We ran r2SCAN on one impact of a neutral 4 eV Xe atom on bare Pt(111) (incident at 45° from the normal, on a line that passes 1.08 Å from Pt at the top and 1.87 Å from Pt at the top, slab at 0 K, at the moment of the greatest force on the projectile) (remark: not checked against measurements; one trajectory, not a mean) and found that its potential energy relative to the slab at rest and the projectile at infinity is 1.58 eV.

We ran PBEsol on r²SCAN geometries on one impact of a neutral 25 eV He atom on bare Si(100), with buckled dimers (p(2×2)) (incident along the normal, on a line that passes 1.79 Å from Si at the top and 0.84 Å from Si 1.4 Å below the top, slab at 0 K, at the moment of the greatest force on the projectile) (remark: not checked against measurements; one trajectory, not a mean) and found that its potential energy relative to the slab at rest and the projectile at infinity is 16.31 eV.